Relaxed structures from a DFT study of these cases:
- an O vacancy with added 2 H near the interface of orthorhombic Hf0.5Zr0.5O2(100) on amorphous SiO2
- an O vacancy near the interface of orthorhombic Hf0.5Zr0.5O2(100) on amorphous SiO2

They can include metastable forms and reference structures, such as a clean host or a free molecule. Learned potentials proposed many of the starting structures, and made any amorphous part.

A periodic cell (H2Hf25O173Si37Zr25, charge +4), relaxed in r2SCAN:
262
Lattice="11.3069 0 0 0.0483 11.343 0 0 0 25.8547" pbc="T T T"
O 9.702 7.986 0.006
O 11.198 10.283 0.041
O 2.864 6.008 0.106
O 6.734 1.087 0.158
O 4.936 7.675 0.232
O 9.304 1.905 0.295
O 0.349 6.784 0.31
O 7.269 8.844 0.261
O 2.475 10.949 0.327
O 4.876 4.152 0.399
Zr 2.405 1.85 0.978
Zr 9.108 4.115 0.956
Hf 1.086 4.986 0.985
Hf 3.61 9.373 1.119
Zr 11.314 8.619 1.185
Hf 5.911 2.789 1.344
Zr 4.652 5.877 1.292
Zr 6.849 10.714 1.252
Hf 10.468 0.623 1.423
Hf 8.234 7.407 1.409
O 8.808 10.745 1.739
O 4.248 1.607 1.778
O 10.923 3.693 1.835
O 6.589 6.226 1.89
O 1.897 8.461 1.853
O 7.683 3.333 2.436
O 5.338 10.094 2.403
O 0.944 1.095 2.462
O 2.027 3.408 2.451
O 3.172 5.592 2.621
O 8.897 5.617 2.593
O 9.924 7.94 2.557
O 6.485 1.038 2.739
O 4.192 7.908 2.67
O 11.058 10.243 2.678
O 0.697 6.145 2.923
O 5.285 4.061 2.996
O 7.504 8.675 2.987
O 3.025 10.713 2.987
O 9.794 1.621 3.112
Zr 4.619 0.523 3.626
Zr 0.258 2.852 3.63
Zr 2.427 7.352 3.598
Zr 7.071 5.114 3.652
Zr 9.288 9.722 3.709
Hf 7.955 1.817 4.018
Hf 3.433 4.075 3.993
Hf 10.312 6.319 4.012
Hf 5.677 8.603 3.972
Hf 1.268 10.895 3.978
O 3.506 1.999 4.453
O 10.334 4.257 4.513
O 1.248 8.802 4.481
O 8.091 11.104 4.527
O 5.851 6.541 4.554
O 0.528 1.288 5.04
O 5.084 10.342 5.038
O 7.303 3.56 5.065
O 2.772 5.828 5.113
O 9.582 8.113 5.068
O 1.687 3.573 5.238
O 8.458 5.846 5.237
O 3.917 8.106 5.237
O 6.179 1.302 5.333
O 10.737 10.393 5.265
O 4.705 4.278 5.704
O 0.201 6.531 5.713
O 6.956 8.804 5.701
O 2.508 11.087 5.702
O 9.185 2.021 5.756
Zr 4.503 6.362 6.2
Zr 2.312 1.82 6.296
Zr 9.134 4.078 6.275
Zr 0.109 8.646 6.271
Zr 6.873 10.903 6.296
Hf 10.385 0.633 6.619
Hf 8.199 7.472 6.573
Hf 3.669 9.703 6.618
Hf 5.856 2.882 6.659
Hf 1.363 5.137 6.676
H 6.435 6.228 7.116
O 1.975 8.552 7.124
O 4.144 1.766 7.204
O 10.95 4.003 7.181
O 8.698 10.825 7.17
O 0.847 1.135 7.613
O 9.925 7.954 7.641
O 7.644 3.437 7.721
O 3.162 5.666 7.702
O 5.424 10.253 7.695
O 8.723 5.726 7.822
O 4.373 7.919 7.842
O 11.061 10.218 7.827
O 6.535 1.18 7.987
O 1.996 3.405 7.951
O 7.52 8.534 8.314
O 9.783 1.74 8.426
O 5.266 4.018 8.409
O 0.764 6.278 8.354
O 3.083 10.811 8.381
H 5.065 6.574 8.81
Zr 2.499 7.455 8.887
Zr 9.239 9.736 8.896
Zr 4.757 0.68 8.993
Zr 0.189 2.888 8.979
Zr 7.074 5.063 8.954
Hf 10.222 6.419 9.193
Hf 1.231 10.847 9.162
Hf 5.724 8.836 9.307
Hf 7.969 1.869 9.38
Hf 3.426 4.042 9.376
O 5.686 6.561 9.56
O 1.209 8.777 9.643
O 10.284 4.359 9.812
O 3.543 1.996 10.011
O 8.262 11.25 9.956
O 0.631 1.226 10.14
O 9.623 8.149 10.23
O 2.733 5.84 10.27
O 5.138 10.511 10.313
O 7.338 3.67 10.417
O 8.401 5.97 10.402
O 10.718 10.386 10.373
O 3.958 8.199 10.491
O 1.609 3.561 10.644
O 6.205 1.464 10.668
O 7.038 8.97 10.911
O 11.311 6.543 11.024
O 4.686 4.332 11.06
O 2.252 10.845 11.122
O 9.192 2.194 11.164
Zr 9.064 4.271 11.539
Zr 4.382 6.413 11.523
Zr 0.157 8.674 11.466
Zr 2.189 1.558 11.559
Hf 10.058 0.418 11.709
Zr 6.765 10.982 11.745
Hf 8.261 7.574 11.826
Hf 1.228 5.271 11.89
O 6.356 6.475 12.073
Hf 5.887 3.041 12.169
O 1.907 8.206 12.222
Hf 3.39 9.562 12.325
O 10.881 3.993 12.529
O 8.509 11.114 12.602
O 0.299 1.48 12.652
O 3.008 5.797 12.894
O 9.902 8.195 12.88
O 3.496 0.929 12.97
O 8.762 5.833 12.986
O 11.021 10.312 12.957
O 5.209 10.375 13.143
O 6.1 1.267 13.188
O 7.441 3.84 13.225
O 4.598 7.789 13.19
O 1.896 3.279 13.297
Si 0.285 2.875 13.455
Si 6.104 7.303 13.535
O 7.294 8.352 13.488
O 4.508 3.405 13.593
Si 4.814 0.489 13.841
O 0.793 5.874 13.803
Si 10.349 9.274 14.04
O 2.67 9.846 14.149
Si 7.801 5.185 14.156
Si 3.151 3.488 14.44
Si 2.268 6.112 14.393
O 6.47 6.071 14.556
O 0.319 8.678 14.812
O 10.995 2.696 14.886
O 9.214 9.609 15.131
O 2.867 4.864 15.228
O 2.558 7.443 15.224
Si 1.876 8.917 15.206
O 4.747 0.641 15.454
O 2.841 2.304 15.492
O 8.667 5.007 15.491
O 0.347 0.287 15.954
Si 11.035 1.753 16.208
Si 4.077 1.802 16.415
O 9.513 7.364 16.445
O 5.023 3.132 16.546
O 9.488 1.551 16.608
Si 9.219 8.957 16.638
Si 9.406 5.777 16.73
O 1.796 9.568 16.695
O 10.794 5.007 17.033
Si 0.553 10.51 17.144
O 0.532 2.62 17.308
O 7.474 3.067 17.317
O 7.794 9.16 17.425
O 10.467 9.686 17.392
Si 6.014 3.568 17.757
O 3.646 1.375 17.916
Si 8.675 2.162 17.864
Si 11.075 3.806 18.108
O 6.075 5.149 18.138
O 8.622 5.59 18.117
O 0.824 0.013 18.487
O 8.062 0.935 18.7
O 9.717 3.105 18.691
Si 7.083 8.936 18.897
Si 7.305 5.807 18.998
O 5.538 2.745 19.064
O 5.477 9.115 19.193
O 0.675 4.329 19.309
O 7.279 7.384 19.27
Si 4.232 1.847 19.375
O 1.266 6.92 19.654
O 7.84 9.938 19.914
Si 8.46 0.06 19.992
O 0.574 9.398 20.049
Si 0.332 10.977 19.964
O 10.091 11.285 20.106
O 4.691 0.543 20.187
Si 1.155 5.45 20.329
O 3.268 2.671 20.409
O 7.455 5.074 20.422
O 3.096 8.724 20.416
Si 1.556 8.244 20.542
Si 4.701 8.821 20.607
O 2.624 5.136 20.903
O 1.045 0.449 21.119
O 5.069 4.373 21.22
O 7.977 0.86 21.284
O 5.23 7.459 21.329
Si 3.55 3.938 21.409
O 0.164 5.531 21.619
Si 6.58 4.611 21.694
O 5.053 9.937 21.737
Si 4.699 0.17 21.763
O 1.061 7.955 22.073
O 7.22 3.255 22.264
Si 7.247 1.66 22.436
O 3.285 0.448 22.455
Si 1.702 0.648 22.557
O 5.761 1.052 22.602
O 6.507 5.767 22.84
Si 0.43 6.628 22.777
Si 5.498 7.033 22.866
O 3.325 3.731 23.018
O 1.386 2.111 23.193
O 4.096 6.716 23.617
O 10.393 6.77 23.663
O 1.219 10.909 23.661
O 8.119 1.416 23.79
O 1.599 6.213 23.813
O 6.191 8.219 23.752
Si 2.49 2.89 24.109
Si 2.819 6.934 24.594
O 3.367 1.837 24.986
Si 10.193 6.444 25.24
O 2.631 8.44 25.189
Si 5.888 8.683 25.245
Si 1.137 11.11 25.24
Si 7.933 1.924 25.275
O 1.849 3.602 25.49
O 10.696 4.804 25.536
O 5.213 10.112 25.639
O 7.432 3.423 25.657
O 0.606 1.238 25.783
O 8.655 5.903 25.827

A periodic cell (H2Hf25O173Si37Zr25, charge +2), relaxed in r2SCAN:
262
Lattice="11.3069 0 0 0.0483 11.343 0 0 0 25.8547" pbc="T T T"
O 11.161 10.3 0.016
O 6.713 1.086 0.153
O 2.851 6.026 0.159
O 4.929 7.665 0.199
O 9.285 1.899 0.28
O 0.306 6.781 0.313
O 7.244 8.848 0.254
O 4.858 4.123 0.419
O 2.426 10.928 0.353
Zr 2.421 1.854 0.926
Zr 9.098 4.126 0.921
Hf 1.067 4.968 0.885
Hf 3.54 9.299 0.997
Zr 11.277 8.625 1.149
Zr 6.816 10.708 1.245
Zr 4.627 5.866 1.268
Hf 10.457 0.631 1.411
Hf 5.906 2.783 1.352
Hf 8.22 7.412 1.391
O 8.785 10.748 1.734
O 4.246 1.6 1.776
O 10.906 3.699 1.811
O 6.565 6.23 1.891
O 1.848 8.46 1.862
O 7.682 3.339 2.428
O 2.029 3.433 2.434
O 5.321 10.102 2.398
O 0.925 1.111 2.451
O 9.91 7.944 2.544
O 8.883 5.622 2.579
O 4.167 7.93 2.627
O 6.48 1.037 2.746
O 3.236 5.605 2.684
O 11.037 10.251 2.662
O 0.704 6.133 2.934
O 5.291 4.014 3.034
O 7.485 8.678 2.978
O 3.003 10.743 3.027
O 9.776 1.627 3.107
Zr 4.586 0.517 3.597
Zr 0.258 2.869 3.591
Zr 7.049 5.119 3.636
Zr 2.411 7.358 3.566
Zr 9.264 9.732 3.68
Hf 5.643 8.606 3.938
Hf 7.94 1.826 4.008
Hf 3.428 4.08 4.004
Hf 10.307 6.313 3.977
Hf 1.246 10.906 3.955
O 3.491 1.997 4.465
O 10.318 4.259 4.508
O 1.23 8.81 4.482
O 8.079 11.11 4.526
O 5.823 6.538 4.557
O 0.503 1.3 5.026
O 9.572 8.122 5.046
O 5.067 10.345 5.025
O 7.286 3.568 5.066
O 2.749 5.84 5.132
O 1.67 3.575 5.224
O 8.438 5.853 5.223
O 3.903 8.109 5.213
O 10.707 10.405 5.255
O 6.179 1.313 5.365
O 0.161 6.542 5.712
O 6.94 8.805 5.682
O 2.463 11.086 5.716
O 9.158 2.03 5.763
O 4.689 4.284 5.752
Zr 4.489 6.375 6.219
Zr 0.099 8.662 6.246
Zr 2.294 1.804 6.264
Zr 9.089 4.088 6.269
Zr 6.853 10.894 6.279
Hf 8.206 7.485 6.533
Hf 10.359 0.636 6.593
Hf 1.316 5.149 6.628
Hf 3.656 9.694 6.59
Hf 5.846 2.882 6.681
H 6.433 6.231 7.103
O 1.952 8.543 7.113
O 4.116 1.784 7.21
O 10.909 4.008 7.173
O 8.675 10.828 7.169
O 0.808 1.139 7.603
O 9.927 7.968 7.629
O 7.606 3.472 7.735
O 3.115 5.636 7.681
O 5.407 10.237 7.662
O 8.713 5.763 7.814
O 4.323 7.941 7.805
O 11.042 10.23 7.82
O 1.932 3.392 7.908
O 6.501 1.192 8.033
O 7.528 8.522 8.293
O 9.737 1.754 8.436
O 0.764 6.266 8.351
O 3.065 10.811 8.368
O 5.235 4.006 8.512
Zr 2.512 7.446 8.86
Zr 9.223 9.752 8.889
Zr 4.722 0.635 8.985
Zr 0.124 2.878 8.956
Zr 7.029 5.222 8.953
Hf 1.212 10.854 9.14
Hf 3.297 4.046 9.243
Hf 10.222 6.441 9.171
Hf 5.727 8.721 9.257
Hf 7.92 1.918 9.395
O 5.726 6.591 9.631
O 1.225 8.787 9.63
O 10.278 4.368 9.804
O 3.509 1.987 9.956
O 8.266 11.274 9.955
O 0.622 1.233 10.133
O 9.631 8.164 10.221
H 5.356 4.041 10.323
O 2.79 5.819 10.251
O 5.175 10.466 10.266
O 7.294 3.73 10.445
O 8.439 5.99 10.409
O 10.721 10.396 10.364
O 3.925 8.223 10.491
O 1.614 3.577 10.607
O 6.216 1.456 10.763
O 7.051 8.946 10.9
O 11.334 6.554 10.998
O 4.743 4.207 11.07
O 2.271 10.864 11.121
O 9.17 2.219 11.176
Zr 4.474 6.484 11.438
Zr 0.167 8.678 11.445
Zr 2.211 1.574 11.527
Zr 9.076 4.292 11.526
Hf 10.059 0.431 11.695
Zr 6.776 10.919 11.72
Hf 8.274 7.577 11.834
Hf 1.269 5.298 11.859
O 6.399 6.393 12.135
O 1.89 8.209 12.236
Hf 6.003 2.938 12.348
Hf 3.371 9.544 12.298
O 10.913 4.015 12.51
O 0.317 1.504 12.635
O 8.515 11.108 12.582
O 3.081 5.798 12.826
O 3.567 1.022 12.941
O 9.921 8.204 12.872
O 11.024 10.337 12.947
O 8.797 5.833 12.998
O 5.186 10.372 13.108
O 4.646 7.781 13.151
O 6.171 1.211 13.325
O 1.94 3.299 13.27
O 7.539 3.806 13.32
Si 0.321 2.9 13.433
O 7.306 8.334 13.492
O 4.571 3.442 13.621
Si 6.137 7.266 13.556
O 0.862 5.888 13.763
Si 4.806 0.459 13.855
Si 10.373 9.287 14.029
O 2.704 9.901 14.134
Si 7.871 5.194 14.198
Si 2.341 6.148 14.322
Si 3.181 3.519 14.425
O 6.528 6.063 14.609
O 0.351 8.698 14.791
O 11.068 2.723 14.882
O 9.237 9.602 15.127
O 2.926 4.91 15.189
O 2.614 7.482 15.159
Si 1.909 8.951 15.17
O 4.701 0.614 15.467
O 2.86 2.346 15.483
O 8.751 5.021 15.518
O 0.392 0.306 15.957
Si 11.084 1.776 16.202
Si 4.078 1.811 16.412
O 5.056 3.119 16.541
O 9.562 7.374 16.475
O 9.528 1.578 16.581
Si 9.242 8.962 16.642
O 1.822 9.572 16.674
Si 9.458 5.792 16.776
O 10.849 5.024 17.085
Si 0.585 10.515 17.138
O 0.569 2.631 17.318
O 7.502 3.061 17.302
O 7.814 9.164 17.424
O 10.489 9.707 17.379
Si 8.708 2.159 17.847
Si 6.045 3.561 17.757
O 3.636 1.399 17.911
Si 11.105 3.801 18.138
O 6.11 5.139 18.144
O 8.655 5.569 18.137
O 0.899 11.34 18.492
O 8.087 0.923 18.663
O 9.744 3.085 18.693
Si 7.092 8.921 18.894
Si 7.34 5.805 19.012
O 5.563 2.725 19.051
O 5.478 9.075 19.177
O 7.309 7.38 19.279
Si 4.246 1.844 19.37
O 0.686 4.299 19.362
O 1.272 6.893 19.681
O 7.82 9.948 19.908
Si 8.465 0.059 19.973
Si 0.336 10.951 19.961
O 0.564 9.373 20.06
O 10.092 11.264 20.078
O 4.701 0.524 20.153
O 3.292 2.665 20.409
O 7.478 5.065 20.434
Si 1.163 5.432 20.376
O 3.092 8.72 20.395
Si 1.556 8.23 20.559
Si 4.698 8.789 20.594
O 2.63 5.114 20.944
O 1.026 0.442 21.113
O 5.085 4.374 21.186
O 7.99 0.887 21.253
O 5.2 7.43 21.332
Si 3.577 3.922 21.427
Si 4.696 0.144 21.731
Si 6.584 4.613 21.697
O 0.169 5.523 21.659
O 5.07 9.917 21.705
O 1.088 7.937 22.092
O 7.21 3.25 22.271
O 3.277 0.404 22.404
Si 7.241 1.653 22.42
Si 1.704 0.653 22.543
O 5.758 1.034 22.562
O 6.489 5.757 22.847
Si 0.442 6.627 22.814
Si 5.463 7.012 22.875
O 3.401 3.687 23.032
O 1.413 2.135 23.136
O 4.077 6.688 23.642
O 10.387 6.795 23.669
O 6.177 8.211 23.732
O 1.207 10.933 23.655
O 8.097 1.395 23.781
O 1.586 6.199 23.867
Si 2.522 2.857 24.106
Si 2.809 6.943 24.639
O 3.319 1.75 24.965
O 2.634 8.475 25.145
Si 10.164 6.459 25.247
Si 5.878 8.684 25.223
Si 1.119 11.122 25.236
Si 7.912 1.916 25.266
O 1.866 3.593 25.46
O 10.657 4.801 25.491
O 7.418 3.419 25.636
O 5.201 10.112 25.61
O 0.583 1.248 25.776
O 8.618 5.915 25.817
O 9.661 8.007 25.844

A periodic cell (H2Hf25O173Si37Zr25, charge +2), relaxed in r2SCAN:
262
Lattice="11.3069 0 0 0.0483 11.343 0 0 0 25.8547" pbc="T T T"
O 11.184 10.3 0.014
O 6.731 1.086 0.145
O 2.865 6.026 0.173
O 4.948 7.658 0.195
O 9.305 1.9 0.282
O 0.321 6.778 0.319
O 7.263 8.839 0.251
O 4.871 4.123 0.432
O 2.45 10.926 0.351
Zr 2.444 1.859 0.926
Zr 9.118 4.124 0.927
Hf 1.081 4.965 0.886
Hf 3.561 9.292 0.984
Zr 11.295 8.626 1.149
Zr 6.841 10.706 1.235
Zr 4.644 5.868 1.277
Hf 10.484 0.629 1.406
Hf 5.928 2.782 1.352
Hf 8.241 7.409 1.397
O 8.809 10.747 1.728
O 4.266 1.599 1.774
O 10.928 3.698 1.817
O 6.585 6.225 1.896
O 1.866 8.46 1.86
O 7.706 3.338 2.424
O 2.057 3.439 2.446
O 5.339 10.107 2.387
O 0.952 1.115 2.452
O 9.934 7.937 2.548
O 8.901 5.622 2.591
O 4.185 7.932 2.614
O 6.508 1.032 2.727
O 3.271 5.61 2.71
O 11.061 10.252 2.658
O 0.727 6.126 2.942
O 5.316 4.005 3.05
O 7.505 8.68 2.973
O 3.022 10.746 3.038
O 9.809 1.625 3.103
Zr 4.606 0.521 3.592
Zr 0.291 2.873 3.598
Zr 7.069 5.117 3.639
Zr 2.423 7.365 3.562
Zr 9.296 9.719 3.681
Hf 5.658 8.62 3.919
Hf 7.98 1.808 3.982
Hf 3.455 4.085 4.029
Hf 10.335 6.301 3.996
Hf 1.263 10.909 3.961
O 3.529 2.008 4.478
O 10.332 4.248 4.515
O 5.834 6.551 4.548
O 1.237 8.805 4.482
O 8.11 11.095 4.516
O 0.519 1.308 5.028
O 7.308 3.542 5.045
O 5.086 10.346 5.02
O 9.585 8.107 5.053
O 8.449 5.834 5.243
O 2.773 5.853 5.158
O 3.898 8.148 5.185
O 6.203 1.27 5.307
O 1.702 3.581 5.252
O 10.728 10.398 5.255
O 0.19 6.526 5.727
O 6.945 8.789 5.682
O 2.47 11.098 5.718
O 9.163 2.022 5.763
O 4.727 4.298 5.79
Zr 4.501 6.455 6.191
Zr 2.313 1.813 6.295
Zr 9.113 4.077 6.285
Zr 0.118 8.65 6.255
Zr 6.877 10.861 6.274
Hf 8.219 7.474 6.549
Hf 10.379 0.632 6.589
Hf 5.913 2.806 6.583
Hf 3.667 9.724 6.6
Hf 1.37 5.147 6.68
H 6.417 6.215 7.115
O 1.969 8.558 7.121
O 4.152 1.747 7.184
O 10.937 4.018 7.179
O 8.693 10.819 7.161
O 0.817 1.146 7.601
O 9.937 7.965 7.635
O 7.572 3.492 7.721
H 4.645 4.502 7.721
O 3.189 5.651 7.725
O 5.42 10.258 7.668
O 8.711 5.765 7.842
O 4.34 7.975 7.781
O 11.05 10.231 7.821
O 6.534 1.194 7.972
O 1.974 3.403 7.98
O 7.528 8.529 8.287
O 9.747 1.776 8.406
O 5.149 4.002 8.397
O 0.782 6.274 8.364
O 3.069 10.83 8.376
Zr 2.538 7.458 8.878
Zr 9.229 9.748 8.893
Zr 4.748 0.658 8.978
Zr 0.137 2.88 8.96
Zr 7.028 5.244 9.001
Hf 1.217 10.84 9.149
Hf 10.235 6.44 9.188
Hf 5.726 8.726 9.274
Hf 7.934 1.933 9.364
Hf 3.259 4.026 9.524
O 5.714 6.604 9.606
O 1.211 8.772 9.633
O 10.278 4.37 9.811
O 8.28 11.295 9.949
O 3.512 1.971 10.043
O 0.627 1.227 10.122
O 9.623 8.168 10.223
O 2.68 5.861 10.314
O 5.159 10.476 10.258
O 7.291 3.731 10.404
O 8.427 5.998 10.42
O 10.712 10.399 10.364
O 3.921 8.205 10.483
O 6.185 1.48 10.633
O 1.576 3.569 10.687
O 7.051 8.969 10.899
O 4.661 4.319 11.044
O 11.282 6.556 11.041
O 2.23 10.821 11.142
O 9.158 2.224 11.156
Zr 9.054 4.294 11.535
Zr 4.441 6.428 11.457
Zr 0.161 8.69 11.457
Zr 2.162 1.512 11.579
Hf 10.008 0.423 11.689
Zr 6.744 10.972 11.69
Hf 8.261 7.596 11.85
Hf 1.216 5.326 11.937
O 6.383 6.431 12.121
Hf 5.893 3.053 12.155
O 1.871 8.196 12.253
Hf 3.368 9.518 12.345
O 0.261 1.504 12.632
O 10.867 4.02 12.552
O 8.476 11.109 12.586
O 3.04 5.812 12.883
O 9.914 8.208 12.884
O 3.48 0.945 12.988
O 8.771 5.838 13.003
O 11.004 10.343 12.951
O 6.091 1.273 13.15
O 5.2 10.383 13.105
O 7.444 3.842 13.23
O 4.617 7.79 13.157
O 1.889 3.283 13.309
Si 0.275 2.888 13.455
O 7.294 8.339 13.507
O 4.514 3.409 13.578
Si 6.111 7.286 13.552
Si 4.815 0.49 13.818
O 0.827 5.883 13.841
Si 10.366 9.292 14.039
Si 7.805 5.187 14.166
O 2.708 9.861 14.175
Si 3.16 3.495 14.429
Si 2.319 6.125 14.385
O 6.473 6.065 14.591
O 0.343 8.701 14.803
O 11.012 2.681 14.895
O 9.23 9.609 15.137
O 2.909 4.873 15.225
O 2.594 7.455 15.224
Si 1.898 8.925 15.208
O 4.776 0.652 15.433
O 2.863 2.313 15.49
O 8.678 4.995 15.495
O 0.369 0.275 15.971
Si 11.057 1.742 16.219
Si 4.107 1.809 16.398
O 9.533 7.351 16.431
O 5.049 3.141 16.535
O 9.507 1.533 16.614
Si 9.228 8.939 16.639
Si 9.419 5.768 16.735
O 1.808 9.549 16.709
O 10.807 4.989 17.034
Si 0.565 10.489 17.157
O 0.546 2.611 17.322
O 7.496 3.063 17.295
O 7.802 9.139 17.426
O 10.476 9.666 17.396
Si 6.042 3.574 17.747
O 3.682 1.37 17.898
Si 8.684 2.151 17.86
Si 11.078 3.795 18.119
O 6.106 5.151 18.137
O 8.646 5.574 18.121
O 0.885 11.321 18.504
O 8.044 0.931 18.687
O 9.724 3.082 18.696
Si 7.085 8.907 18.898
O 5.569 2.74 19.046
Si 7.34 5.802 19.008
O 5.471 9.064 19.178
O 0.658 4.324 19.331
O 7.309 7.372 19.302
Si 4.269 1.836 19.36
O 1.264 6.902 19.684
O 7.811 9.938 19.909
Si 8.445 0.052 19.978
Si 0.317 10.951 19.974
O 0.544 9.374 20.102
O 10.073 11.269 20.067
O 4.743 0.531 20.159
O 3.299 2.65 20.39
O 7.481 5.043 20.421
Si 1.154 5.433 20.361
O 3.084 8.729 20.392
Si 1.553 8.233 20.569
Si 4.69 8.787 20.596
O 2.622 5.096 20.915
O 0.999 0.455 21.121
O 5.08 4.375 21.175
O 7.98 0.862 21.272
O 5.184 7.426 21.334
Si 3.573 3.912 21.406
Si 4.704 0.143 21.734
Si 6.581 4.602 21.684
O 0.177 5.515 21.659
O 5.063 9.913 21.708
O 1.112 7.922 22.107
O 7.196 3.237 22.266
O 3.273 0.414 22.379
Si 7.238 1.643 22.43
Si 1.702 0.658 22.539
O 5.758 1.018 22.592
O 6.496 5.75 22.832
Si 0.458 6.612 22.819
Si 5.468 7.002 22.871
O 3.399 3.681 23.014
O 1.411 2.135 23.144
O 4.09 6.671 23.65
O 10.404 6.787 23.673
O 6.19 8.199 23.726
O 1.226 10.93 23.654
O 8.115 1.402 23.781
O 1.599 6.179 23.877
Si 2.531 2.856 24.1
Si 2.822 6.93 24.644
O 3.333 1.751 24.959
O 2.648 8.466 25.142
Si 5.899 8.675 25.217
Si 1.143 11.121 25.234
Si 7.932 1.919 25.266
Si 10.181 6.456 25.251
O 1.884 3.593 25.462
O 10.674 4.796 25.493
O 7.437 3.421 25.64
O 5.222 10.103 25.6
O 0.607 1.246 25.776
O 8.638 5.912 25.825
O 9.679 8.006 25.846
